La4IrZn3 in P4/mmm; PET-OMat-S (machine-learned potential); volume per atom: 25.7 Å³/atom
monoclinic W₂S₃Se in Pm; vdW-DF-C09; volume per atom: 18.2 Å³/atom
orthorhombic NiPtSi₂ in Pmc2₁; rev-vdW-DF2; volume per atom: 13.7 Å³/atom
Sc2AlN3 in Immm, at 10 GPa; PET-OMat-S (machine-learned potential); volume per atom: 10.1 Å³/atom